{"formula": "clean Cu(111) single-crystal surface", "case": "ordered monolayer of the carboxylic acid C7H6O2 (R-COOH → RCOO* + ½ H2, R = phenyl), packing density 3.64 molecules/nm², 1 per supercell", "xc": "rev-vdW-DF2", "mean number of bonds to the surface [per molecule]": 2, "mean bond length from the molecule's O to the surface's Cu [Å]": 1.99}